GIPAW in r2SCAN-L, on the structure from r2SCAN run on triclinic In3IrB4O12 (P-1), element: O finished: mean ¹⁷O isotropic chemical shift = 25 ppm, largest ¹⁷O shielding span Ω = 280 ppm